The Al(Ga)-Li(Ga) associate in GaN (gallium mononitride) (charge -1, spin 1/2, about C1 symmetry, nucleus: Al with 4 N at 1.83 to 1.92 Å, part of the defect, 3.87 Å from the atom with the most spin) was studied in HSE (remark: the isotropic part lacks core polarization), where its smallest-magnitude principal value of the ²⁷Al hyperfine tensor equals -0.48 MHz, its intermediate-magnitude principal component of A(²⁷Al) equals -1.38 MHz and its largest-magnitude principal component of A(²⁷Al) equals -1.42 MHz. Within HSE, the Ga(Al)-N(O) associate in α-aluminum(III) oxide (charge +2, spin 1/2, about C1 symmetry, nucleus: Al with 5 O at 1.84 to 1.96 Å and 1 N at 2.10 Å, 2.1 Å from the atom with the most spin) (remark: the isotropic part lacks core polarization) is found to have a smallest-magnitude principal value of the ²⁷Al hyperfine tensor of -10.6 MHz, an intermediate-magnitude principal component of A(²⁷Al) of -17.5 MHz and a largest-magnitude principal component of A(²⁷Al) of -17.8 MHz.